| Formula | Symmetry | Theory | Result | measured |
|---|---|---|---|---|
| gallium arsenate | P2/c | r2SCAN+rVV10 | ρ$_{calc}$ 4.45 g/cc; decomposition energy (negative if stable) 22 meV per atom; cohesive energy 4.60 eV atom⁻¹ | GaAsO4 (hexagonal, P3121): density = 4.2 g/cm³ (calculated from X-ray cell) |
| Ge2 Si1 V1 W4 | I4/mcm | DFT-PBEsol | ρ$_{calc}$ 13.99 g/cc; decomposition energy (negative if stable) 45 meV per atom; density of states at the Fermi level 0.49 per eV per atom | - |
| B2 C6 Cs3 | R$\bar{3}$m | r2SCAN+rVV10 | ρ$_{calc}$ 2.27 g/cc; decomposition energy (negative if stable) 60 meV per atom; cohesive energy 5.65 eV atom⁻¹; density of states at the Fermi level 0.32 per eV per atom | - |
| Ru2ZrAl | Fm-3m | DFT-HSE06 | ρ$_{calc}$ 8.79 g/cc; decomposition energy (negative if stable) 11 meV per atom | - |
| Ac1 Ba1 O32 Rb31 Ti7 | P1 | r2SCANh | ρ$_{calc}$ 4.08 g/cc; decomposition energy (negative if stable) 16 meV per atom | - |
| Au2 N1 Zr2 | P$\bar{3}$m1 | DFT-r2SCAN | ρ$_{calc}$ 11.50 g/cc; decomposition energy (negative if stable) 176 meV per atom; cohesive energy 5.59 eV atom⁻¹; density of states at the Fermi level 0.87 per eV per atom | - |
| Au4 Ba1 Pt1 | P6/mmm | DFT-r2SCAN | ρ$_{calc}$ 14.38 g/cc; cohesive energy 4.04 eV atom⁻¹; density of states at the Fermi level 0.226 per eV per atom | - |
| lithium strontium germanate | P3$_1$21 | DFT-r2SCAN | ρ$_{calc}$ 4.14 g/cc; decomposition energy (negative if stable) -29 meV per atom; cohesive energy 4.96 eV atom⁻¹ | - |